- FePS [P21/c], (100) surface, ending in S over Fe, from the bulk band edges: DFT (r2SCAN) VBM depth below vacuum 5.87 eV
- Mo0.897W0.103S2 [R3m], random alloy: r2SCAN+rVV10 cell volume per atom 18.1 Å3/atom
- GeTaS3 (1 0 1) [Pnma], outermost layer Ge, subsurface S and S: r2SCAN+rVV10 surface relaxation Δz of the outer Ge atoms (relative to the slab center, outward positive) 0.09 Å
- rocksalt LaTe (1 1 0), outermost layer LaTe, subsurface LaTe: r2SCAN+rVV10 WF 2.74 eV
- LaCuSe2 [P21/c], neutral V_La, La-rich limit: DFT (r2SCAN) defect formation energy 7.07 eV
- Lu2Si2O7 [C2/m], Mg on Lu's site: r2SCAN with HSE06 band edges (remark: further charges may be stable) free-to-bound emission linewidth at room temperature (electron capture in charge state 0) 0.79 eV
- mullite-type YMn2O5: r2SCAN+U minimum manganese–oxygen bond distance d_min 1.86 Å, minimum yttrium–oxygen bond distance d_min 2.32 Å
- ThOs2B2 (1 1 1) [Fddd], outermost layer Th, subsurface B: DFT (r2SCAN) average surface stress (f_xx + f_yy)/2 (positive in tension) 2.5 N/m
- MnIn2Zr2S6 (0 0 1) [C2/m], outermost layer half a layer of In, subsurface 3 S, from the bulk band edges: DFT (r2SCAN) VBM depth below vacuum 4.36 eV
- Ti3Te4 [C2/m], neutral V_Te, Te-rich chemical potentials, position 4i, (x, y, z) = (0.36, 0, 0.03): r2SCAN+rVV10 defect formation energy 3.49 eV
- Mg3PdAu2Ga3 [P-62m], (11-20) surface, ending in half a plane of Ga over 2 Mg: DFT (r2SCAN) WF 3.63 eV
- Mo2B3 (1 3 1) [Cmcm], outermost layer B, subsurface MoB, B and Mo: DFT (r2SCAN) surface relaxation Δz of the outer B atoms (relative to the slab center, outward positive) -0.08 Å